First-principles data

Q: What does DFT (r2SCAN) give for lead on the indium site (site 5 of 5) in In5AlP4As2 (Cm) (1 out of 15) (remark: doubtful)?
A: The energy of substitution is 1.53 eV.

Task: estimate the DFT (r2SCAN) result for the (001) surface of titanium vanadium carbide Ti2VC3 (Immm) (slab thickness = 9.0 Å).
Answer: DOS within ~0.2 eV of EF 0.399 states/eV per atom

In the lab, AlAs (F-43m) shows an ionisation energy of 6 eV.
Q: What does WC give for the (110) surface of aluminum arsenide AlAs (slab thickness = 4.0 Å)?
A: The VBM depth below vacuum is 5.69 eV.

Q: What does r²SCAN+D3(BJ) give for a sheet of Bi2Sb2SeTe5 (Pm) (2 layers)?
A: The calculated minimum direct band gap is 0.717 eV.

Task: estimate the DFT-PBEsol result for the (100) surface of thorium antimonide ThSb2 (P4/nmm) (slab thickness = 8.7 Å).
Answer: surface formation energy 1.12 J m⁻²

Task: estimate the DFT (LDA) result for chlorine on the sulfur site in iron indium sulfide FeIn2S4 (I41/amd) (1 out of 16) (remark: doubtful: it includes the strain energy of another functional's geometry).
Answer: energy of substitution -0.61 eV

Q: What does DFT-PBEsol give for a neutral aluminum vacancy defect (next to 3 As and 1 P) in Al2PAs (R3m) (in-plane biaxial strain of +1%, (0001) orientation (pseudocubic {111}), 64-atom simulation cell, elemental phases as reference)?
A: The ΔEf is 4.31 eV.

Q: What does optB88-vdW give for a nanosheet of Hf2ZrS4Te2 (C2/m) (1 monolayer)?
A: The directional harmonic mean hole mass ⟨1/mh*⟩⁻¹ is 0.242 m0.

Q: What does SevenNet-l3i5 (machine-learned potential) give for MnCoCuAl intermetallic (P4mm) (remark: not the ground state; without LO-TO splitting)?
A: The highest Γ-point phonon frequency is 363 1/cm.

Q: What does rigid-ion Morse (force field) give for MgZnSc2Al2O8 (Imm2)?
A: The Hill shear modulus is 79.33 GPa, the polycrystalline Young's modulus (Hill) is 208.5 GPa, the highest zone-center phonon frequency of the computed cell is 850.8 1/cm, the ΔE_mix vs. F-43m MgZnAl4O8 and F-43m MgZnSc4O8 is 62.41 meV/atom, the VRH Poisson's ratio is 0.314 and the vL (polycrystal) is 8.552 km s⁻¹.

Q: What does DFT-PBE give for a nanosheet of SiC?
A: The electron affinity χ is 2.51 eV.

Task: estimate the DFT (r2SCAN) result for the (010) surface of Sc3InAlN5 (Cm) (4.5 Å film).
Answer: electron affinity χ 1.93 eV

Q: What does PET-OMAD-S (machine-learned potential) give for Pt6SiGe2 (P-6) (remark: doubtful: the cell and its end members may not have kept one structure)?
A: The ΔE_mix vs. P-62m Pt2Ge and P-62m Pt2Si is 6.546 meV/atom.

Q: What does PET-OMat-S (machine-learned potential) give for FeNi2Br6 (C2/m) (remark: doubtful: it includes the strain energy of another functional's geometry)?
A: The formation energy from the elements is -0.53 eV/atom.

Task: estimate the SCAN result for the (001) surface of rock-salt YN (Fm-3m) (22.1 Å film).
Answer: electron affinity χ 2.81 eV

In experiments on CdTe (F-43m), the band gap is 1.5 eV (zinc blende).
Q: What does PBE0 give for the cadmium telluride CdTe?
A: The calculated band-gap energy is 2.11 eV.

Q: What does DFT (r2SCAN) give for TaVNbWO8 (Imm2) (remark: doubtful: it includes the strain energy of another functional's geometry)?
A: The formation energy from the elements is -2.59 eV/atom.

Task: estimate the DFT-PBEsol result for the nickel cobalt sulfide NiCo2S4 (Fd-3m).
Answer: formation energy from the elements -0.60 eV/atom

Q: What does DFT-PBEsol give for ZrTi3N4 (C2/m)?
A: The DOS within ~0.4 eV of EF is 0.397 states/eV per atom.

Q: What does DFT-PBE give for the cobalt palladium silicide CoPdSi2 (P21)?
A: The DOS within ~0.2 eV of EF is 0.448 states/eV per atom.

Q: What does DFT-PBE give for Ca6Ge2SO (Fm-3m)?
A: The Debye temperature from elastic wave velocities is 383.0 K.

Q: What does DFT-PBE give for nitrogen at a substitutional site in a sheet of C (3.12% N substitution)?
A: The separation of the outermost nuclei along the surface normal is 0.000 angstrom, the average nearest-neighbor distance at the 3-coordinate dopant site is 1.413 angstrom and the areal strain based on area per atom is -0.381 %.

Task: estimate the DFT-PBE result for the yttrium scandium indium nitride Y2Sc2InN5 (I4/mmm).
Answer: formation energy from the elements -1.35 eV/atom

Task: estimate the DFT-PBEsol result for the (100) surface of Sc5InN6 (C2/m) (4.8 Å film).
Answer: WF 3.52 eV

Task: estimate the DFT (LDA) result for Bi substituting for Se in Pb3S2Se (P-3m1) (1 in 4) (remark: doubtful).
Answer: c lattice constant 10.35 angstrom and change in average atomic volume 0.849 %

Q: What does r²SCAN+rVV10 give for a neutral nitrogen vacancy defect (site 1 of 2) in orthorhombic MgSiN2 (vs. pure elements, 32 atoms/cell) (remark: doubtful: it includes the strain energy of another functional's geometry)?
A: The ΔEf is 6.00 eV.

Task: estimate the DFT-PBEsol result for lithium on the copper site (5-fold site) in SmBCO (Ba2SmCu3O7) (16.7% Li substitution).
Answer: DOS within ~0.4 eV of EF 0.640 states/eV per atom, spin polarization near the Fermi level 54.65 %, total magnetic moment per cell 9.292 Bohr magnetons and maximum local spin moment 4.854 Bohr magnetons

Q: What does DFT-PBEsol give for fluorine on the nitrogen site (next to 2 Hf and 4 Zr) in hafnium zirconium nitride HfZrN2 (P4/mmm) (1 out of 16)?
A: The a-axis lattice constant is 3.208 angstrom, the c lattice constant is 4.547 angstrom, the average nearest-neighbor distance at the 6-coordinate dopant site is 2.447 angstrom and the change in average atomic volume is 1.199 %.

Task: estimate the MACE-MPA-0 (machine-learned potential) result for Ge5Si4C3 (Cm).
Answer: formation energy from the elements 0.30 eV/atom

Task: estimate the MS2 result for a nanosheet of indium sulfide InS.
Answer: calculated band-gap energy 2.28 eV

Q: What does DFT-PBE give for the sodium silver lithium sulfide NaAg3Li4S4 (P-43m)?
A: The a-axis lattice constant is 6.054 angstrom.

Q: What does DFT-PBE give for a nanosheet of Mo2Se2TeS?
A: The WF is 4.93 eV.